Simulation summary

When the dissociation of gaseous GeH₃(NH₂) into GeH₃ and NH₂ is calculated with r2SCAN-D4//ωB97X-D3(BJ) (remark: not checked against measurements), the bond dissociation energy at 0 K is 3.31 eV. When the gas-phase dissociation ScCl2(OEt) → ScCl2 + OEt is calculated with CCSD(T)//ωB97X-D3(BJ) (remark: not checked against measurements; a structure keeps a stray imaginary mode), the bond dissociation energy at 0 K is 5.53 eV.